Calculated properties

CdPb$_{4}$Te$_{3}$Se$_{2}$ (space group #12) was studied in BEEF-vdW, where its electron effective mass equals 0.19 electron masses. Y2ScAlS6 (space group R3) was studied in LDA, where its electron effective mass equals 1.27 electron masses.